{"compound": "EuAl₂Cl₈", "space_group": "P2/c, monoclinic", "method": "r2SCAN+rVV10", "modulus of rigidity [GPa]": 6.4, "Young modulus [GPa]": 17.0, "ν": 0.32, "mass density [g cm⁻³]": 2.75, "bulk modulus −V(∂P/∂V) [GPa]": 13.6, "A^U": 2.9}
{"compound": "TiPd₅", "space_group": "Cmmm, orthorhombic", "method": "DFT (r2SCAN)", "modulus of rigidity [GPa]": 70.3, "Young modulus [GPa]": 188, "ν": 0.33, "mass density [g cm⁻³]": 10.8, "bulk modulus −V(∂P/∂V) [GPa]": 188, "A^U": 0.92}
{"compound": "potassium hexafluoroosmate(V)", "space_group": "R-3, rhombohedral", "method": "DFT (r2SCAN)", "modulus of rigidity [GPa]": 11.7, "Young modulus [GPa]": 29.6, "ν": 0.26, "mass density [g cm⁻³]": 4.87, "bulk modulus −V(∂P/∂V) [GPa]": 20.5, "A^U": 0.45}
{"compound": "LaGaSe₂", "space_group": "Pmc2₁, orthorhombic", "method": "r2SCAN+rVV10", "modulus of rigidity [GPa]": 39.6, "Young modulus [GPa]": 98.9, "ν": 0.25, "mass density [g cm⁻³]": 6.17, "bulk modulus −V(∂P/∂V) [GPa]": 64.5, "A^U": 0.33}
{"compound": "Sc5AgAl4", "space_group": "P4/mmm", "method": "DFT (r2SCAN)", "modulus of rigidity [GPa]": 40.9, "Young modulus [GPa]": 106, "ν": 0.29, "mass density [g cm⁻³]": 3.78, "bulk modulus −V(∂P/∂V) [GPa]": 83.3, "A^U": 5.9}
{"compound": "Y3Fe4B4C3", "space_group": "I4/mmm", "method": "DFT (r2SCAN)", "modulus of rigidity [GPa]": 88.5, "Young modulus [GPa]": 214, "ν": 0.21, "mass density [g cm⁻³]": 5.62, "bulk modulus −V(∂P/∂V) [GPa]": 123, "A^U": 0.84}
{"compound": "Na₃Ca₂AuO₆", "space_group": "C2/m, monoclinic", "method": "DFT (r2SCAN)", "modulus of rigidity [GPa]": 46.6, "Young modulus [GPa]": 117, "ν": 0.26, "mass density [g cm⁻³]": 4.77, "bulk modulus −V(∂P/∂V) [GPa]": 79.2, "A^U": 0.35}
{"compound": "Hf₃Ru₂Zn", "space_group": "P4/mmm, tetragonal", "method": "DFT (r2SCAN)", "modulus of rigidity [GPa]": 91.6, "Young modulus [GPa]": 234, "ν": 0.28, "mass density [g cm⁻³]": 13, "bulk modulus −V(∂P/∂V) [GPa]": 173, "A^U": 0.11}
{"compound": "Nb₂PtGa₃", "space_group": "P6₃/mmc, hexagonal", "method": "DFT (r2SCAN)", "modulus of rigidity [GPa]": 89.8, "Young modulus [GPa]": 232, "ν": 0.29, "mass density [g cm⁻³]": 10.5, "bulk modulus −V(∂P/∂V) [GPa]": 184, "A^U": 0.02}
{"compound": "CaRhB₄", "space_group": "Cmmm, orthorhombic", "method": "DFT (r2SCAN)", "modulus of rigidity [GPa]": 166, "Young modulus [GPa]": 387, "ν": 0.17, "mass density [g cm⁻³]": 5.09, "bulk modulus −V(∂P/∂V) [GPa]": 195, "A^U": 0.07}
{"compound": "ScAu₄ZnAl₂", "space_group": "R-3m, rhombohedral", "method": "DFT (r2SCAN)", "modulus of rigidity [GPa]": 29.2, "Young modulus [GPa]": 80.7, "ν": 0.38, "mass density [g cm⁻³]": 11.6, "bulk modulus −V(∂P/∂V) [GPa]": 107, "A^U": 2.0}
{"compound": "C₁₅H₁₂BrN₃O", "space_group": "P2₁, monoclinic", "method": "r2SCAN+rVV10", "modulus of rigidity [GPa]": 4.5, "Young modulus [GPa]": 11.8, "ν": 0.32, "mass density [g cm⁻³]": 1.69, "bulk modulus −V(∂P/∂V) [GPa]": 10.6, "A^U": 0.87}